Formula; System; Method; Remark; Result
clean Ru(0001); "reaction HfCp(OMe)3 → C8H13HfO3* + H* (by C-H scission; HfCp(OMe)3 = (cyclopentadienyl)trimethoxohafnium) at a full inhibitor layer of acetylacetone (enol) (bound by Hacac → C5H7O2* + ½ H2; 2.5 per nm²), less one molecule per cell,, lateral cell area 1.57 nm², under 10 Pa of gas"; transition-state theory on rev-vdW-DF2//r2SCAN+rVV10; "not checked against measurements; an unconfirmed saddle; assumes that the H is carried off; other bonds change too; with estimated vibrations"; "log10 of the net rate per site in s⁻¹, ignoring competing reactions (150 °C) -2.3; log10 of the net rate per site in s⁻¹, ignoring competing reactions (250 °C) -3.1; log10 of the net rate per site in s⁻¹, ignoring competing reactions (350 °C) -3.5"
amorphous SiO2 with 4.1 OH per nm²; "reaction O-H* + Ru(cymene)(chd) → O-Ru(chd)(cymene·H)* (Ru(cymene)(chd) = (1,3-cyclohexadiene)(p-cymene)ruthenium) at a full inhibitor layer of bis(dimethylamino)dimethylsilane (bound by SiMe2(NMe2)2 + H* → SiC4H12N* + C2H7N; 2.1 per nm²), less one molecule per cell,, 1.45 nm² cell, gas at 10 Pa"; transition-state theory on HSE06-D3(BJ)//r2SCAN+rVV10; "not checked against measurements; one patch of a glass that a learned potential made; the product can fall back, so it assumes a further step that takes 1 s; the reference layer relaxed to a lower form; the slab has a lower form; with estimated vibrations"; "log10 of the net rate per site in s⁻¹, ignoring competing reactions (150 °C) -22.0; log10 of the net rate per site in s⁻¹, ignoring competing reactions (250 °C) -20.9; log10 of the net rate per site in s⁻¹, ignoring competing reactions (350 °C) -20.2"
bare W(110); "reaction ZrCl4 → ZrCl3* + Cl* at a full inhibitor layer of (dimethylamino)trimethylsilane (bound by SiMe3(NMe2) → SiC5H14N* + ½ H2; 2.0 per nm²), 1.48 nm² cell, gas at 10 Pa"; transition-state theory on optB88-vdW//r2SCAN+rVV10; "not checked against measurements; a higher saddle may lie on the way; an unconfirmed saddle; the inhibitors move aside, over an unknown barrier; the product can fall back, so it assumes a further step that takes 1 s; with estimated vibrations"; "log10 of the net rate per site in s⁻¹, ignoring competing reactions (150 °C) 4.2; log10 of the net rate per site in s⁻¹, ignoring competing reactions (250 °C) 4.1; log10 of the net rate per site in s⁻¹, ignoring competing reactions (350 °C) 2.5"
a-Si₃N₄ with 4.3 NH₂/nm² and 4.3 NH/nm²; "reaction N-H* + MoO2Cl2 → N-MoO2Cl* + HCl at a full inhibitor layer of benzenethiol (bound by PhSH + NH2* → C6H5S* + NH3; 3.4 per nm²), lateral cell area 1.16 nm², under 10 Pa of gas"; transition-state theory on r2SCAN+rVV10; "not checked against measurements; its edge-sharing tetrahedra may be unusually reactive; one patch of a glass that a learned potential made; the slab has a lower form; with estimated vibrations"; "log10 of the net rate per site in s⁻¹, ignoring competing reactions (250 °C) -7.8; log10 of the net rate per site in s⁻¹, ignoring competing reactions (400 °C) -6.2; log10 of the net rate per site in s⁻¹, ignoring competing reactions (550 °C) -5.1"